Calculated properties

Si (silicon), O at an interstitial site next to a substitutional Sb atom, charge +1, C1 but nearly Cs symmetry, local vibrational mode: the highest of 2, an asymmetric Si-O-Si stretch
functional: r2SCAN
harmonic ¹⁶O → ¹⁸O isotope shift for the defect O atom: -53.3 cm⁻¹

4H-silicon carbide, H at an interstitial site next to Cl replacing C, 4H polytype, charge -1, C1 but nearly Cs symmetry, local vibrational mode: the highest of 3, mainly a stretch of Si-H
functional: r2SCAN
H→D isotope shift of the defect's harmonic vibrational frequency: -621.3 cm⁻¹
harmonic H/D frequency ratio with the defect's H replaced by D: 1.397

monoclinic hafnia (P2₁/c), Si replacing Hf next to C replacing O, charge +4, at a 3-fold site of O, C1 symmetry, local vibrational mode: the 3rd highest of 3
functional: r2SCAN
remark: its lab check passed, but had no case like this; may lie within the host's longitudinal optical band
¹²C→¹³C isotope shift of the harmonic frequency for the defect's C atom: -5.1 cm⁻¹
isotopic shift Δν in the harmonic approximation (³⁰Si relative to ²⁸Si at the Si atom of the defect): -5.1 cm⁻¹

low quartz (silicon dioxide), Ge replacing Si next to C replacing Si, charge 0, C1 symmetry, local vibrational mode: the 4th highest of 5, in a phonon gap
functional: r2SCAN
remark: its lab check passed, but had no case like this
¹²C→¹³C isotope shift of the harmonic frequency for the defect's C atom: -9.7 cm⁻¹